formula  system  theory  remark  substitutional energy [eV]
tetragonal In2S3  Se-for-S substitution (site 1 of 3), 1 out of 24  LDA  doubtful: it includes the strain energy of another functional's geometry  0.47